Simulation summary

At the HSE06 level, AgPd3 (P6_3/mmc, No. 194) (remark: doubtful: it includes the strain energy of another functional's geometry) shows a formation energy per atom of -0.05 eV atom⁻¹.
At the GGA-PBEsol level, a neutral silicon-site vacancy (site 2 of 7) in TiSi7C8 (Cm, No. 8) (32-atom host supercell, chemical potentials taken from the elemental phases) (remark: doubtful: the cell, or its vacuum, may be too small for this result) shows a formation energy of 5.49 eV.
At the HSE06 level, the (101) surface of Co2Zr3Mg (P4/mmm, No. 123) (8.8 Å thick film) (remark: doubtful: it includes the strain energy of another functional's geometry) shows a surface energy γ of 1.91 J m-2.
At the HSE06 level, a neutral tellurium-on-tin antisite defect in SnMnTl2Te4 (I-42m, No. 121) (32-site supercell) (remark: not the ground state) shows a computed largest spacing between adjacent energy levels near the Fermi level of 0.644 eV, a computed energy gap between occupied and unoccupied states of 0.644 eV, a net spin magnetic moment per cell of 20 μB and a largest on-site spin moment of 4.637 μB.
According to GGA-PBEsol, the (110) surface of TiMoC (I41md) (7.5 Å film) has a workfunction of 3.60 eV.
At the GGA-PBEsol level, a zirconium substitutional on vanadium in MoVTa2C2 (P3m1, No. 156) (on 1 of 4 sublattice sites) (remark: doubtful: the average over energy may be far from the value at the Fermi level itself, and can even change the other way) shows a density of states within about 0.4 eV of the Fermi energy of 0.430 states/eV per atom.
At the HSE06 level, SrO3 (Aea2, No. 41) shows an average volume per atom of 14.5 A^3/atom.
According to GGA-PBEsol, the (0001) surface of triiron silicide (P6_3/mmc, No. 194) (4.1 Å thick film) has a surface energy γ of 2.20 J m-2.
At the HSE12s level, the (100) surface of Ga2CuSc2 (P4/mbm, No. 127) (9.7 Å thick film) shows a workfunction of 3.29 eV.
According to GGA-PBEsol, the (100) surface of Cu7Ag2 (C2/m, No. 12) (10.4 Å thick film) has a computed VBM–CBM gap of 0.00 eV.
At the r²SCAN level, a vanadium substitutional on cadmium in hawleyite (cadmium sulfide) (on 1 of 16 sublattice sites) shows a largest on-site spin moment of 2.373 μB.
According to HSE03, a (110)-oriented film of Al2NiIr2Ru3 (approximately 8 Å thick, indexed in the ordered unit cell, with Ti on the outermost Al sites) has a computed VBM–CBM gap of 0.00 eV.
According to HSE06, the (11-20) surface of WTa2ZrC4 (R3m, No. 160) (4.7 Å thick film) has a computed VBM–CBM gap of 0.00 eV.
According to HISS, GaS (Cm) has a computed VBM–CBM gap of 2.65 eV. In experiments on GaS (phase not stated), the band gap is 2.5 eV (indirect, bulk).
At the GGA-PBEsol level, a neutral germanium-site vacancy (site 3 of 12) in Ge3Si (Pm, No. 6) (64-site supercell) shows a computed energy gap between occupied and unoccupied states of 0.000 eV.
According to GGA-PBEsol, the (10-10) surface of Al2PtSr (R-3m, No. 166) (9.9 Å thick film) has a surface energy γ of 1.25 J m-2.
At the PBEsol+D3 level, a neutral antimony-on-aluminum antisite defect (site 4 of 6) in Al6GaAs6Sb (R3m, No. 160) (42-site supercell) shows a computed energy gap between occupied and unoccupied states of 0.053 eV.
At the HSE06 level, the (11-20) surface of Zn2BeSeTe2 (P3m1, No. 156) (6.1 Å thick film) shows an electron affinity of 3.53 eV.
According to WC, the (010) surface of ZnRh2Y2 (C2/c, No. 15) (8.0 Å thick film) has a workfunction of 2.87 eV.
At the r2SCAN+D3(BJ)-ATM level, the (11-20) surface of Al3InAs2Sb2 (R3m, No. 160) (6.4 Å thick film) shows an electron affinity of 4.76 eV.
At the GGA-PBEsol level, Al6CuPt3 (P3m1, No. 156) shows an average volume per atom of 15.6 A^3/atom.
At the r2SCAN+D3(BJ) level, Hf3Te2 (I4/mmm) shows a density of states within about 0.2 eV of the Fermi energy of 0.435 states/eV per atom.
According to rMS-RPBEl, Ni4Pt (I4/m, No. 87) has a net magnetization of 0.67 μB/atom.
At the DD-RSH-CAM level, a neutral H vacancy (1-fold site) in K2AlH5 (P4/mmm) (32-atom cell) shows a computed largest spacing between adjacent energy levels near the Fermi level of 2.490 eV, a computed energy gap between occupied and unoccupied states of 2.406 eV, a net spin magnetic moment per cell of 1 μB and a largest on-site spin moment of 0.034 μB.